First-principles data

Formula  Space group  System  Theory  Remark  Result
W  Pm$\bar{3}$n, cubic  manganese diffusing interstitially  optB86b-vdW on r2SCAN geometries  not checked against measurements; activation energies built on it missed their lab check  migration barrier in all three dimensions 0.83 eV
dimerized Si(100) slab (2×1 reconstruction, one terminal H per dimer atom)  -  band of the Si-H stretch of SiH bonded to three Si (4 modes per cell) at the reacting site after the step Si-H* + MoOCl4 → Si-MoOCl3* + HCl, simulation cell of 1.2 nm²  r2SCAN+rVV10  the product may have lower forms  average bond length for the stretching mode 1.488 Å; longitudinal Cartesian force constant between the bonded atoms 16.5 eV/Å²
amorphous indium gallium zinc oxide with an atomic ratio of In:Ga:Zn = 3:2:1  -  random O atom, defect-free  LAK with a full core hole on r2SCAN geometries  such values missed their lab check; a learned potential made the glass  O K-edge NEXAFS centroid position (528 to 548 eV, broadened by 1 eV, energy axis calibrated on the experimental ZnO peak, mean of 64 absorbing sites) 538.48 eV; O K-edge absorption centroid (528–548 eV, 1 eV broadening, calibrated to the measured ZnO peak, minimum over 64 sites) 537.93 eV; O K-edge XANES centroid energy (max. of 64 sites, range 528–548 eV, broadening 1 eV, calibrated to the expt. ZnO peak) 539.01 eV; site-to-site scatter of the normalized first moment of the O K-edge absorption spectrum (1σ, 64 sites) 0.25 eV; center of gravity of the O K-edge absorption between 528 and 548 eV, averaged over the 16 sites with 2 In and 1 Ga nearest neighbors (1 eV broadening, calibrated against the experimental ZnO peak) 538.32 eV; center of gravity of the O K-edge absorption between 528 and 548 eV, averaged over the 6 sites with 2 In and 2 Ga nearest neighbors (1 eV broadening, calibrated against the experimental ZnO peak) 538.49 eV
single adsorbed aluminum atom on (0001)-oriented ruthenium strained 1.5% in biaxial tension  -  -  r2SCAN+rVV10  -  nearest-neighbor Ru distance at the saddle point of the minimum-barrier hop 2.39 Å; Δz from the clean surface's topmost atom, at the saddle point of the hop with the lowest activation energy 1.86 Å; QTAIM (Bader) charge at the saddle point of the lowest-barrier hop 1.08 e; magnitude of the Hirshfeld atomic spin population N↑ − N↓ of the adatom at the easiest hop's saddle point 0.00 μB
La_Ni in a-Ni$_{50}$Zr$_{50}$  -  averaged over sites  PBEsol on r2SCAN geometries  the same calculation in r2SCAN missed its lab check; a learned potential made the glass; only 1 site gave a value; sites were chosen for an easy hop of the host's atom  difference in vacancy-mediated diffusion activation energy from Ni self-diffusion, taken as barrier difference less vacancy binding energy -0.52 eV
H interstitial near where pseudomorphic Al$_{0.5}$Ga$_{0.5}$N meets the (0001) face of GaN  -  5.3 Å from interface 1 on the GaN side, Ga-polar GaN(0001)/Al$_{0.5}$Ga$_{0.5}$N, bound to 1 N in the +1 charge state and 3 Ga in the -1 state  DFT-HSE06  one site in one model; a metastable level; this method missed its lab check  vertical CTL from q = 0 to q = -1 with respect to the GaN VBM 3.09 eV
MFM capacitor of tetragonal (P4mm) KNbO$_{3}$ (001) with its VN(001) top and bottom electrodes shorted  -  16 cation planes thick, ending in NbO2 below and KO above, rock-salt VN strained to fit the film, started as one domain, polarized toward the top interface, polarity named as it started  RPBE on r2SCAN+rVV10 geometries  not checked against measurements; the film split into two opposed domains, so its polarization and field are only means; carriers spilled into the film in r2SCAN+rVV10, so barriers and fields reflect a pinned band edge, not the interface; rough, as the potential in the film isn't linear  out-of-plane E-field in the film (negative if depolarizing) -1.2 MV/cm
O-site C with added H close to the a-SiO$_{2}$/a-InGaZnO$_{4}$ interface  -  6.4 angstroms inside the InGaZnO$_{4}$ (amorphous) from interface 2  DFT-HSE06  one site in one model; includes a wider rearrangement of the stack; an unsure charge correction; its depth differs with its charge; not checked against measurements  H binding energy at fixed charge state q = +6 (free-atom reference, positive = bound) 0.42 eV; H binding energy at fixed charge state q = +4 (free-atom reference, positive = bound) 1.18 eV; H binding energy at fixed charge state q = +3 (free-atom reference, positive = bound) 3.74 eV; energy released on binding a free H atom, with the Fermi level at the valence-band maximum of amorphous InGaZnO$_{4}$ 5.46 eV; binding energy of H relative to a free H atom (positive if bound), Fermi level at midgap of amorphous InGaZnO$_{4}$ 4.15 eV